With r²SCAN, we obtain for orthorhombic AgPd4W (Pmmm, no. 47) an unscreened plasma frequency of 5.21 eV, a √⟨v_F²⟩ of 5.69 ×10⁵ m/s, a resistivity–mean free path product (ρλ) of 10.9 ×10⁻¹⁶ Ω m², a minimum plasma frequency of 3.90 eV, a maximum plasma frequency of 6.64 eV and a ρλ product along the best axis of 7.08 ×10⁻¹⁶ Ω m².

Calculations on Mg4Ag5Zn (P4/mmm) with r²SCAN yield an unscreened plasma frequency of 8.09 eV, a √⟨v_F²⟩ of 12.9 ×10⁵ m/s, a resistivity–mean free path product (ρλ) of 9.94 ×10⁻¹⁶ Ω m², a minimum plasma frequency of 7.70 eV, a maximum plasma frequency of 8.28 eV and a ρλ product along the best axis of 9.41 ×10⁻¹⁶ Ω m².